First-principles data

Formula; Symmetry; Case; Functional; Remark; Result
ferroelectric orthorhombic hafnium oxide; -; substitutional C impurity at the O site, charge -1, spin 1/2, on the O site with 4 Hf at a mean 2.18 Å, about C1 symmetry; PBEsol on HSE06 geometries; the electron may be partly the host's own; "net spin on all the C atoms 0.61 electrons; net spin on all the Hf atoms 0.14 electrons; net spin on all the O atoms 0.25 electrons"
ZB gallium arsenide; -; Ga-site vacancy paired with a H interstitial defect, charge 0, spin 1, about Cs symmetry, nucleus: Ga with 4 As at 2.44 to 2.47 Å, 2.44 Å from the atom with the most spin, mean of 2 alike; r²SCAN on HSE06 geometries; "the ground state is unsure; the isotropic part lacks core polarization; in a test radical the isotropic part was over 25% off the all-electron value"; "isotropic ⁶⁹Ga hyperfine coupling a -21.7 MHz; axial ⁶⁹Ga hyperfine coupling b (A∥ = a + 2b) 1.60 MHz"
gaseous HfCpF; -; name: (cyclopentadienyl)fluorohafnium; CCSD(T)//ωB97X-D3(BJ); not checked against measurements; "adiabatic ionization energy 6.53 eV; vertical electron affinity 0.67 eV; adiabatic electron affinity 0.71 eV; anion vertical detachment energy 0.72 eV"
bare (100) face of TiN; -; "reaction [C2H3O2]* + Mo(NtBu)2(NMe2)2 → NMe2* + [C2H3O2]Mo(NtBu)2(NMe2)* (Mo(NtBu)2(NMe2)2 = bis(tert-butylimido)bis(dimethylamido)molybdenum) at a full inhibitor layer of acetic acid (bound by AcOH → C2H3O2* + ½ H2; 5.6 per nm²), 1.78 nm² cell, gas at 10 Pa"; transition-state theory on r²SCAN+rVV10; "not checked against measurements; from a constrained structure, not a true saddle; with estimated vibrations"; log10 of the reaction probability per collision (250 °C) -43.2
half-Heusler MgPtSb; No. 216; -; PBEsol + Boltzmann transport; the same calculation in r2SCAN missed its lab check; "electron mean free path at 295 K, as ρλ over the phonon-limited resistivity 9.70 nm; current-weighted electron mean free path at 295 K 10.4 nm"
amorphous Ta2O5 with 4.7×10¹⁴ OH/cm²; -; "reaction O-H* + Hf(NMe2)4 → O-Hf(NMe2)3* + HNMe2 (Hf(NMe2)4 = tetrakis(dimethylamido)hafnium) at a full inhibitor layer of acetylacetone (enol) (bound by Hacac + OH* → C5H7O2* + H2O; 3.1 per nm²), 1.27 nm² cell"; r²SCAN+rVV10; "not checked against measurements; one patch of a glass that a learned potential made; the slab has a lower form"; reaction energy (from the separated reactants to the adsorbed products) -1.38 eV
amorphous phase of Hf2Si2O5N2; -; reaction Si-N + H2O → Si-OH + H-N of one molecule with one Si-N bond, at one 1.69 Å bond picked as typical, with the attacked Si bonded to 2 O and 2 N, and the leaving N to 3 Si at angles of 120° and 151° to the bond; PBE0-D3(BJ) on r²SCAN+rVV10 geometries; "a learned potential made the glass; the attacked bond doesn't fully break"; "computed gap of the cell at Γ (at the transition state) 4.93 eV; computed gap of the cell at Γ (in the product) 4.97 eV"
gas-phase dissociative electron attachment e⁻ + MgH(tBu) → MgH + tBu⁻; -; -; PBE0-D3(BJ)//ωB97X-D3(BJ); not checked against measurements; thermochemical threshold energy at 0 K 2.06 eV
vapor-phase elimination of atomic Br from GeHBr2 to give GeHBr; -; -; CCSD(T)//ωB97X-D3(BJ); not checked against measurements; bond dissociation energy at 0 K 1.95 eV
layered hexagonal AlN co-doped with 8.33 cat% Mg and 8.33 cat% Hf, held flat; -; stress-free, one quasi-random Al40Mg4Hf4N48 cell; r²SCAN+rVV10; -; "mean Bader charge of Al 2.52 e; mean Bader charge of Mg 1.71 e; mean Bader charge of Hf 2.35 e; mean Bader charge of N -2.44 e"
In-Ga-O in the amorphous phase (In:Ga at. ratio 1:1); -; "In atom (bonded to 7 O; 3.22 Å from the defect) at interstitial H (charge -1; as H on metal; nearest metals In at 1.9 Å, In at 2.3 Å, In at 2.7 Å, In at 3.2 Å and Ga at 3.4 Å)"; LAK on r²SCAN geometries; "such values missed their lab check, which had only other elements; a learned potential made the glass; usually not the lowest form at this charge"; quadrupole coupling C_Q of ¹¹⁵In -189 MHz
α-cristobalite SiO2(101) with 4.9 single silanols per nm²; -; "etch step (*NH)(*O)2SiF + HF(g) + HF(g) → (*O)2SiF2···*NH2 + HF(g) (HF adding across the Si-N back bond, with a second HF as the proton's relay; NH in place of one of the site's O neighbours), 1.63 nm² cell"; RPBE//r²SCAN+rVV10; not checked against measurements; "co-adsorption energy of both molecules before reaction (negative if bound) -0.57 eV; reaction energy (from the separated reactants to the separated products) 0.27 eV; reaction energy (from the separated reactants to the separated products, at the best site found) 0.01 eV; reaction energy (from the separated reactants to the adsorbed products, before desorption) -0.22 eV"
the gas-phase reaction WHBr3 → WBr2 + HBr; -; -; transition-state theory on r²SCAN-D4//PBE0-D3(BJ); "not checked against measurements; the products need a change of spin"; "log10 of the high-pressure rate constant in s⁻¹ (200 °C) -20.5; log10 of the high-pressure rate constant in s⁻¹ (300 °C) -14.4; log10 of the high-pressure rate constant in s⁻¹ (400 °C) -10.1"
oxygen vacancy (V_O) in amorphous gallium zinc oxide with Ga:Zn = 1:1; -; 162-atom sample no. 5; r²SCAN + transition-state theory; "a learned potential made the glass; not checked against measurements; a lower path may be missing"; "log10 of the defect's diffusivity in cm²/s (at 100 °C, Fermi level at the conduction band minimum, with trapping at charge 0) -22.5; log10 of the defect's diffusivity in cm²/s (at 200 °C, Fermi level at the conduction band minimum, with trapping at charge 0) -18.1; log10 of the defect's diffusivity in cm²/s (at 300 °C, Fermi level at the conduction band minimum, with trapping at charge 0) -15.2; log10 of the defect's diffusivity in cm²/s (at 400 °C, Fermi level at the conduction band minimum, with trapping at charge 0) -13.2"
a-HfO2 on a-SiO2; -; "Si atom (bonded to 3 O at 1.69 to 1.78 Å; 1.5 Å from the defect's centre; 2.1 Å into the amorphous SiO2 from the interface) at an O vacancy (charge -1; spin moment 1 μB; 3.1 Å into the amorphous SiO2 from the interface) in a stack"; PBEsol ΔSCF on HSE06 geometries; "atoms' shifts narrowly missed their lab check; one small model of the interface; the frozen core made Si's shifts 12% too large in test molecules; not converged with the cell's size"; initial-state part of the Si 2p shift (relative to the mean line inside the amorphous SiO2 without the defect) -1.01 eV
atomic N on the Al-terminated θ-CuAl2(001) surface; -; 1.4 N atoms/nm², most stable site; RPBE on rescaled rev-vdW-DF2 geometries; the same calculation in rev-vdW-DF2 missed its lab check on pure metals; adsorption energy (N taken from gaseous NH3 minus 3/2 H2, negative if exothermic) -0.18 eV
first transition state in the aqueous cleavage of the Si-Si bond of Si(SiH3)(PH2)(OH)-SiH3 (a cluster model of silicon with phosphorus) by HF2⁻; -; "3 further explicit waters, etchant at 1 mol/L, associative path; at this point: Si-F forms and 2 H transfers"; B3LYP-D4/C-PCM; -; "Si-Si distance (bond to the leaving group) 2.352 Å; magnitude of the imaginary frequency 104 cm-1; Si-F distance (forming bond) 2.131 Å; angle between the forming bond and the bond to the leaving group 79 degrees"
gaseous n-C5H12; -; name: pentane; CCSD(T)//ωB97X-D3(BJ); -; "vertical ionization energy 11.25 eV; adiabatic ionization energy 10.19 eV"
In-Zn-O in the amorphous phase (In:Zn at. ratio 1:3); -; "Zn atom (with a share of the trapped electrons; neighbours O at 1.98, 2.01 and 2.01 Å; nearest metal Zn at 2.45 Å; 2.57 Å from the defect) at interstitial H (charge -1; as a hydroxyl; nearest metals Zn at 2.3 Å, Zn at 2.5 Å, Zn at 2.6 Å, In at 2.7 Å and Zn at 3.0 Å)"; r²SCAN; "such values missed their lab check; a learned potential made the glass; it may ionize in a larger cell; metals trap two of the electrons, and in HSE06 such forms are almost never as stable as charge +1"; "quadrupole coupling C_Q of ⁶⁷Zn -11.7 MHz; field-gradient asymmetry η 0.49"
single gas-phase pair of neutral N and Rh atoms; -; lowest electronic state found, relative to the separate atoms; scalar-relativistic Hartree-Fock; not checked against measurements; "interaction energy (0.15 Å apart) 10331.0 eV; interaction energy (0.2 Å apart) 6075.0 eV; interaction energy (0.25 Å apart) 3810.3 eV; interaction energy (0.3 Å apart) 2487.0 eV; interaction energy (0.35 Å apart) 1689.3 eV; interaction energy (0.4 Å apart) 1191.9 eV"
*CHNHC → *CHNC + *H over Ir(111); -; -; r²SCAN+rVV10//rev-vdW-DF2; not checked against measurements; reaction energy (each species adsorbed separately) 0.22 eV
I atom transfer from adsorbed SiF2I2 to the Si-terminated NiSi2(111) surface, leaving SiF2I*; -; -; r²SCAN+rVV10//rev-vdW-DF2; the same calculation in rev-vdW-DF2 missed its lab check; "activation barrier from the adsorbed reactant 0.33 eV; energy of the transition state relative to the gas-phase reactant -0.18 eV"
unimolecular gas-phase decomposition of SnF4(NH3) to SnF4 + NH3; -; -; ωB97M-V//ωB97X-D3(BJ); not checked against measurements; bond dissociation energy at 0 K 1.18 eV
AlN(0001) surface terminated by NH2 on three quarters of the top Al and by NH3 on the remaining quarter; -; bis(acetylacetonato)dicarbonylruthenium adsorbed, 1.00 nm² cell; r²SCAN+rVV10; "crowded by its periodic images; the polar slab has an unscreened field"; "change in the cell's dipole moment on adsorption (positive if its positive end points outward) 0.00 e Å; zero-point correction to the adsorption energy 0.02 eV; harmonic entropy of adsorption (250 °C, 1 bar) -217 J/(mol K)"